Computed values

DFT-HSE06 predicts that Zn3Fe2GeS8 in Pc, no. 7 has a calculated least direct gap of 2.42 eV.